Simulation summary

1. gas-phase oxidative addition Mo(CH2CHCH2)Cp(CO) + H2 → MoH2(CH2CHCH2)Cp(CO): transition-state theory with Eckart tunneling on PW6B95-D3(BJ)//ωB97X-D3(BJ) (remark: the same calculation in ωB97M-V missed its lab check on rates; in ωB97M-V at 300 °C it's limited by collisions, so only an upper bound; overstated, as the saddle lies below the reactants; may be far slower at low pressure) log10(k∞/cm³ molecule⁻¹ s⁻¹) at 100 °C -8.8, log10(k∞/cm³ molecule⁻¹ s⁻¹) at 200 °C -8.8, log10(k∞/cm³ molecule⁻¹ s⁻¹) at 300 °C -8.7, log10(k∞/cm³ molecule⁻¹ s⁻¹) at 400 °C -8.7
2. aqueous conversion of [Ta(C2O4)(OH)4]⁻ (distorted octahedral, singlet, ligand bound by 2 carboxyl O) to [Ta(C2O4)(OH)4(H2O)]⁻ (pentagonal bipyramidal, singlet, ligand bound by 2 carboxyl O), balanced by liquid water; ligand, in any protonation state: oxalate: ωB97M-V/SMD//B3LYP-D4 with no outer waters (remark: not checked against measurements) ΔG° at 25 °C 25.8 kJ/mol
3. the aqueous cleavage of the Ge-Si bond of GeH(SiH3)F-SiH3 (a cluster model of SiGe) by HF2⁻, 3 further explicit waters, etchant at 1 mol/L, associative path: LC-ωPBE-D3(BJ)/SMD//B3LYP-D4 (remark: this method missed its lab check; no saddle was found, so a constrained structure stands in for it) Gibbs free energy of TS2 (Ge–Si bond cleavage) relative to the separated reactants at 25 °C 161.8 kJ/mol
4. O vacancy near the interface of SiO2 on Si0.5Ge0.5(001) strained to Si, 2-coordinated site (all Si) in amorphous SiO2, 2.1 Å away from interface 2: TASK (remark: one site in one model; the defect moves or rebonds away from this site; the same calculation in HSE06 missed its lab check) U_eff (q = +1) -0.92 eV